First-principles data

Q: What does r²SCAN give for BaCaMgAu2 (I-4m2)?
A: The magnitude of C_Q(Ca) is 1.65 MHz, the highest NQR transition frequency for Ca is 0.353 MHz, the main component V_zz of the EFG tensor at Mg is -0.39 ×10²¹ V/m², the asymmetry parameter of the electric field gradient at Mg is 0.00, the magnitude of C_Q(Mg) is 1.90 MHz and the highest NQR transition frequency for Mg is 0.570 MHz.

Task: estimate the r²SCAN+rVV10 result for K3Pr2SmSe6 (C2/m).
Answer: formation energy per atom -2.03 eV atom⁻¹

Task: estimate the r²SCAN result for Cs2TiF6 (P-3m1).
Answer: main component V_zz of the EFG tensor at Cs 1.86 ×10²¹ V/m², asymmetry parameter of the electric field gradient at Cs 0.00, magnitude of C_Q(Cs) 0.155 MHz, highest NQR transition frequency for Cs 0.033 MHz, main component V_zz of the EFG tensor at Ti 1.15 ×10²¹ V/m² and asymmetry parameter of the electric field gradient at Ti 0.00

Task: estimate the r²SCAN+U result for Cs2RbPuF6 (Fm-3m).
Answer: n(Cs 5p) per atom summed over filled states 5.9, occupied Cs 5p band centre relative to the VBM -9.63 eV, n(Rb 4p) per atom summed over filled states 6.0, occupied Rb 4p band centre relative to the VBM -10.73 eV, n(Pu 6d) per atom summed over filled states 1.0 and occupied Pu 6d band centre relative to the VBM -5.72 eV